First-principles data

OFR2 gives SrAg2SiSSe3 [P1] an average electron effective mass of 0.23 m0.
M08-SO gives zinc-blende AlN (shear strain of +2.4% between the [001] and [110] directions) a calculated bandgap energy of 7.11 eV. Experimentally, unstrained AlN (zinc blende, F-43m) has a band gap of 5.34 eV (indirect).
SOGGA11-X predicts that Ba2AgAs [R3m] (on the lattice of Ba2AgP) has a calculated E_g (direct) of 2.632 eV.
r²SCAN predicts that CuPt5 [P-62m] has a mean atomic volume of 14.9 Å³ per atom.
vdW-DF-C09 predicts that RuLiF6 [P312] (under biaxial strain of +2% in the (11-20) plane) has a max. atomic spin moment m_s of 1.965 μB, an energy relative to the unstrained structure of 1.972 meV/atom and a direction-averaged in-plane stress σ_ip (positive for tension) of 1.298 GPa.
sX-LDA predicts that GaAlIn2S4 [C2] has a calculated E_g (direct) of 1.759 eV.
PET-OMAD-S (machine-learned potential) gives NbAg3S4 [I-43m] a min. optical phonon freq. at Γ (imag. as negative) of 17.86 cm⁻¹.
r²SCAN predicts that K3SbTe3 [R3m] has an E_f of -0.91 eV/atom.
SevenNet-l3i5 (machine-learned potential) predicts that Sc2GeSe [R-3m] (shear strain of +2.25% between the [0001] and [1-100] directions) has an energy relative to the unstrained structure of 1.197 meV/atom and a shear stress of 0.812 GPa.
r2SCAN+D3(BJ)-ATM+SOC gives AuIrTi4 [P4/mmm] an electronic density of states near the Fermi level (within about 0.2 eV) of 0.451 states/eV per atom.
r2SCAN+D3(BJ) predicts that Sc2AsPO6 [R3m] has a mean atomic volume of 14.2 Å³ per atom.
BEEF-vdW gives MgCN2 [R-3m] (shear strain of +1.5% between the [11-20] and [1-100] directions) a calculated E_g (direct) of 4.839 eV.
PBEsol gives FrBiCl6 [R-3] a bulk elastic modulus of 8 GPa.
PET-OMAD-S (machine-learned potential) predicts that VAu [Pmma] has a bulk elastic modulus of 199 GPa.
PBEsol gives WZn2MgN4 [I-42m] a bulk elastic modulus of 150 GPa.
BLYP gives VWN [C2/m] a calculated bandgap energy of 0.00 eV.